DFT results

r2SCAN meta-GGA gives tetragonal AgCd2InS4 in I-42m a volume per atom of 25.0 A^3/atom. HSE06 hybrid DFT predicts that monazite-type strontium selenate has a calculated energy band gap of 6.00 eV. G₀W₀@r2SCAN predicts that rhombohedral Hf8C5 in R-3m has a τ_e at 2 eV (G₀W₀) of 6.0 fs, a single-shot GW inelastic MFP of excited electrons at 2 eV of 1.7 nm, a single-shot GW inelastic MFP of excited electrons at 5 eV of 0.7 nm, a quasihole lifetime at 2 eV from one-shot GW of 7.3 fs and a hole IMFP at 2 eV (G0W0) of 1.5 nm. r2SCAN meta-GGA predicts that rhombohedral YZr3N4 in R-3m has a bulk elastic modulus of 238 GPa. r2SCAN meta-GGA gives monoclinic Cu2ZrSe2S in C2/m a magnetization M of 0.00 Bohr magnetons per atom. r2SCAN meta-GGA gives tetragonal Gd2ReO5(111) surface in P4/n an IP of 5.00 eV. r2SCAN meta-GGA predicts that hexagonal Ca5CuSi3(10-11) surface in P63/mcm (remark: perhaps lowered by a distortion) has a γ_surf of 0.48 J/m2. HSE06 hybrid DFT predicts that orthorhombic Y3AuO in Cmcm has a calculated energy band gap of 0.00 eV. PBE0 gives Ca2ZrTiSi2O10 in P-1 a ΔE_f of -3.25 eV atom⁻¹. DFT (PBEsol) gives orthorhombic CaHf4N6 in Cmcm (temperature: 300, grain: 20) a κ_lat,c (300 K, BTE, PBEsol) of 6.64 W/mK. r2SCAN meta-GGA gives orthorhombic ScNi4P3(001) surface in Pnma an E_vac − E_F of 4.73 eV. HSE06+D3 predicts that tetragonal Ag2InGaS4 in I-4 has a volume per atom of 22.3 A^3/atom.